TaNb3Ga2B2 (space group No. 8) by DFT-PBEsol -> enthalpy of formation -0.48 eV atom⁻¹
Ni2PtB3 (space group No. 12) by r²SCAN+rVV10 -> density of states N(E) averaged over approximately EF ± 0.4 eV 0.231 states/eV per atom, PtB–NiB mixing energy (R-3m endmembers as reference) -13.93 meV per atom
Cd6Zn2SSe7 (space group No. 156), +3% (0001) biaxial strain by Stillinger-Weber (force field) -> E_strain 17.39 meV per atom, mean biaxial stress (tension positive) 3.458 GPa
Fr2LuAgBr6 (space group Fm-3m), -0.75% uniaxial strain along [110] by DFT-HSE06 -> calculated energy band gap 4.26 eV